DFT (PBE) run on tetragonal Al2NbNi (100) (I-4m2), 7.5 Å thick layer finished: WF = 3.98 eV
DFT (PBE) run on nickel disilicide (NiSi2), (111) surface slab, about 9 Å thick, with platinum in place of the outermost silicon finished: WF = 5.07 eV
DFT (PBE) run on monoclinic NbS2Se2Ta (C2/m), 2D sheet, layer number N = 1 finished: WF = 4.99 eV
DFT (PBE) run on rhombohedral C2NbTi (10-10) (R-3m), 3.6 Å thick layer finished: WF = 3.60 eV
r2SCAN meta-GGA run on IrW, (100) surface slab, about 11 Å thick, with rhodium in place of the outermost iridium finished: WF = 4.85 eV
DFT (PBEsol) run on orthorhombic Ge2NiPd (100) (Pmn21), 5.2 Å thick layer finished: WF = 4.47 eV
PBEsol+SOC run on Al, (001) film, about 10 Å thick, with In for the outermost Al (remark: doubtful) finished: WF = 3.85 eV
DFT-LDA run on monoclinic gold monoselenide (AuSe) (C2/m), (010) facet, 7.5 Å thick layer finished: WF = 5.34 eV